compound, symmetry, case, experimental value, theory, remark, result
(100) CoGe₂Hf₃ surface, "Pnma, orthorhombic", 10.5 Å thick film, -, DFT-PBEsol, -, E_vac − EF 4.21 eV
As₄In₇N₂P, "Imm2, orthorhombic", "Pᵢ⁰ defect, supercell of 28 atoms", -, DFT (r2SCAN), -, maximum host-atom displacement 0.973 Å
(101) ordered Sr₂.₅Ca₀.₅Zn₂ surface, "P4/mmm, tetragonal", 11.3 Å thick film, -, DFT (r2SCAN), -, E_vac − EF 3.01 eV
GaPt₄Sn, "P4/mmm, tetragonal", -, -, SCAN+rVV10, -, electronic density of states near the Fermi level (within about 0.4 eV) 0.322 states/eV per atom
PtRh, "I4₁/amd, tetragonal", "Va_{Pt}⁰ defect, 32-atom cell, Pt-rich growth conditions", -, MACE-MPA-0 (machine-learned potential), -, E_f 1.50 eV
HfS2Br2, C2/m, -, -, rev-vdW-DF2, without LO-TO splitting, ω_max(Γ) 511 cm^-1
Sn3Ge4, Cm, "neutral Ge-on-Sn antisite (site 1 of 6), 42-atom cell", -, DFT-PBEsol, -, electronic density of states near the Fermi level (within about 0.4 eV) 0.113 states/eV per atom
GaSc₂Sn₃, -, "film, in (001) orientation,, ~8 Å thick, indexed on the ordered crystal's axes, outermost Sn replaced by Ge", -, DFT (r2SCAN), -, calculated E_gap 0.00 eV
In₃N₈Sc₃Y₂, "C2/m, monoclinic", "Ge_{N} defect (site 3 of 5), site fraction 1/16", -, r2SCAN0, doubtful, calculated largest energy gap near the Fermi level 1.614 eV; calculated energy gap between occupied and unoccupied states 1.614 eV
Sr4Po3S, Pm-3m, -, -, DFT-PBEsol, -, "mean clamped-ion dielectric constant 6.621; n_avg (long-wavelength limit, mean over directions) 2.573; Δn (ne − no) 0.000"
As₃In₈N₃P₂, "Pm, monoclinic", "Va_{P}⁰ defect (site 2 of 2), vs. pure elements, 32 atoms/cell", -, MACE-MPA-0 (machine-learned potential), -, E_f 1.17 eV
Mg2NiS2O2, Cmmm, -, -, BEEF-vdW, -, magnetic moment per atom 0.08 μB/atom
ZrTi7C4, Pm, "neutral C vacancy (site 2 of 3), 36-atom cell, from the pure elements", -, DFT (LDA), doubtful: it includes the strain energy of another functional's geometry, E_f 3.15 eV
Hf2PtAl2, P4/mbm, "Ga substituting for Al, 1 in 16", -, MACE-MPA-0 (machine-learned potential), -, ΔE_sub -0.28 eV
(0001) α-Co surface, "P6₃/mmc, hexagonal", 6.0 Å thick film, "Co (β (HCP), P63/mmc): mean surface energy = 2.1 J/m²", PET-OMat-S (machine-learned potential), -, surface energy 2.13 J/m^2
Au₂InSb, "P6̄m2, hexagonal", "In_{Sb}⁰ defect, supercell of 32 atoms", -, DFT-PBEsol, -, electronic density of states near the Fermi level (within about 0.4 eV) 0.313 states/eV per atom
Cs2LuAgCl6, Fm-3m, "neutral Cs vacancy, 40-atom cell", -, hybrid DFT (HSE06), -, calculated largest energy gap near the Fermi level 5.076 eV; calculated energy gap between occupied and unoccupied states 0.000 eV; M_tot per cell 1 μ_B; largest atomic spin magnetic moment 0.097 μ_B
CaCuS₂ScTe, "Cmcm, orthorhombic", "Va_{Cu}⁰ defect, vs. pure elements, 36 atoms/cell", -, DFT-PBEsol, -, E_f 0.33 eV
Ni₃RuSi₈, "Fmmm, orthorhombic", "As_{Si} defect, site fraction 1/16", -, DFT-PBEsol, -, ΔE_sub 0.84 eV
CuIn₂Ni₂, "P3̄m1, trigonal", "Mn_{Cu} defect, site fraction 1/6", -, PET-OMat-S (machine-learned potential), -, ΔE_sub -0.11 eV
Mg₄NiZn, "Fmmm, orthorhombic", "Au_{Zn} defect, site fraction 1/4", -, HISS, -, electronic density of states near the Fermi level (within about 0.4 eV) 0.310 states/eV per atom
Hf3C2Sn, P63/mmc, -, -, MGGAC, -, electronic density of states near the Fermi level (within about 0.4 eV) 0.241 states/eV per atom
Fe5Pt3Pd2, P4/mmm, -, -, DFT-PBEsol, -, magnetic moment per atom 1.61 μB/atom
AgZn2GaO4, I-42m, -, -, SCAN+rVV10, -, calculated largest energy gap near the Fermi level 0.338 eV; calculated energy gap between occupied and unoccupied states 0.338 eV
(110) Fe₃LaTa₂ surface, "P4/mmm, tetragonal", 10.7 Å thick film, -, hybrid DFT (HSE06), -, magnetic moment per atom 0.83 μB/atom
Fe₃Mn, "P4/mmm, tetragonal", -, -, PET-OMat-S (machine-learned potential), -, heat of formation 0.04 eV/atom
H₄LiNa₃Se₄, "P2, monoclinic", -, -, DFT-PBEsol, -, isotropic shear modulus μ (Hill approximation) 3.32 GPa; VRH Young's modulus 9.15 GPa; maximum zone-centre vibrational frequency of the computational cell 2278 cm^-1; Hill-averaged Poisson ratio 0.379; polycrystalline longitudinal sound velocity 2.643 km/s; transverse elastic wave velocity in the polycrystal 1.168 km/s
O₄PtSn, "Cmmm, orthorhombic", -, -, hybrid DFT (HSE06), -, calculated smallest valence-to-conduction band gap at the same k-point 1.443 eV
La2ScTiO6, P21/c, "(010) surface, 11.3 Å film", -, WC, -, valence band maximum below the vacuum level 2.51 eV
NTaTi, "P3m1, trigonal", -, -, DFT (LDA), doubtful: it includes the strain energy of another functional's geometry, heat of formation -1.39 eV/atom
Cu₈Sb, "I4/mmm, tetragonal", -, -, hybrid DFT (HSE06), -, electronic density of states near the Fermi level (within about 0.4 eV) 0.239 states/eV per atom
Al₆AsSb₅, "C2, monoclinic", -, -, DFT (LDA), doubtful: it includes the strain energy of another functional's geometry, heat of formation -0.18 eV/atom